DFT results

| Crystal | Case | Functional | Remark | Energy required for desorption of the etch product [eV] |
|---|---|---|---|---|
| F-covered bixbyite Y2O3(111) with 3.1 F atoms per nm² | reaction Y(acac)3* → Y vacancy + Y(acac)3(g) at a top Y atom (originally bonded to 3 O and 3 F), 1.94 nm² cell | ωB97M-V//r²SCAN+rVV10 | not checked against measurements; a state may be metastable | 6.60 |
| ScF3(100) at its fivefold site | reaction Sc(acac)* + 2 F* → Sc vacancy + ScF2(acac)(g) at a top Sc atom (originally bonded to 5 F), 1.62 nm² cell | ωB97M-V//r²SCAN+rVV10 | not checked against measurements; the vacancy's form may be peculiar to r2SCAN+rVV10 | 5.48 |
| fluorinated monoclinic ZrO2(-111) surface at a F coverage of 18.0 nm⁻² | reaction ZrCl* + 3 F* → Zr vacancy + ZrF3Cl(g) at a top Zr atom (originally bonded to already come out onto the surface, 6.4 Å from its site, and has 6 F), in a rebuilt form of the surface, 1.33 nm² cell | rev-vdW-DF2//r²SCAN+rVV10 | not checked against measurements; the surface has many rebuilt forms, and lower ones may exist; the surface is metastable, as it has a lower form | 1.98 |
| InF3(01-12) | reaction InH* + 2 F* → In vacancy + InHF2(g) at a top In atom (originally bonded to 6 F), 1.17 nm² cell | HSE06-D3(BJ)//r²SCAN+rVV10 | not checked against measurements; a state may be metastable | 3.69 |
| (11-20)-oriented α-AlF3 | reaction AlH* + 2 F* → Al vacancy + AlHF2(g) at a top Al atom (originally bonded to 5 F), 1.39 nm² cell | RPBE//r²SCAN+rVV10 | not checked against measurements | 2.16 |
| a-Al2O3 with an areal fluorine density of 7.2×10¹⁴ cm⁻² | reaction Al(NH3)* + 3 F* → Al vacancy + AlF3(NH3)(g) at a top Al atom (originally bonded to 2 O and 2 F), 1.11 nm² cell | HSE06-D3(BJ)//r²SCAN+rVV10 | not checked against measurements; a state may be metastable; one patch of a glass that a learned potential made; the surface is metastable, as it has a lower form | 2.64 |
| fluorinated wurtzite ZnO(10-10), with 11.9 F per nm² | reaction Zn(N2H4)2* + 2 F* → Zn vacancy + ZnF2(N2H4)2(g) at a top Zn atom (originally bonded to 4 F and 1 O), 1.34 nm² cell | HSE06-D3(BJ)//r²SCAN+rVV10 | not checked against measurements; a state may be metastable; the surface is metastable, as it has a lower form | 3.32 |
| LiF(100) | reaction Li(Me2amd)* → Li vacancy + Li(Me2amd)(g) (Me2amd = N,N'-dimethylacetamidinate) at a top Li atom (originally bonded to 5 F), 1.18 nm² cell | r²SCAN+rVV10 | not checked against measurements | 2.40 |
| ZnF2(110) | reaction Zn(hfac)* + F* → Zn vacancy + ZnF(hfac)(g) at a top Zn atom (originally bonded to 5 F), 1.65 nm² cell | HSE06-D3(BJ)//r²SCAN+rVV10 | not checked against measurements | 3.45 |
| amorphous AlOF | reaction Al(Me2amd)3* → Al vacancy + Al(Me2amd)3(g) (Me2amd = N,N'-dimethylacetamidinate) at a top Al atom (originally bonded to 4 F and 2 O), in a rebuilt form of the surface, 1.39 nm² cell | r²SCAN+rVV10 | not checked against measurements; a state may be metastable; one site of one small amorphous model | 3.94 |
| β-ZrF4 (100) surface | reaction ZrI* + 3 F* → Zr vacancy + ZrF3I(g) at a top Zr atom (originally bonded to 6 F), 1.54 nm² cell | ωB97M-V//r²SCAN+rVV10 | not checked against measurements | 3.42 |
| fluorinated bixbyite In2O3(111), with 3.4 F per nm² | reaction In(Me2amd)3* → In vacancy + In(Me2amd)3(g) (Me2amd = N,N'-dimethylacetamidinate) at a top In atom (originally bonded to 3 O and 3 F), 1.78 nm² cell | r²SCAN+rVV10 | not checked against measurements; a state may be metastable | 3.57 |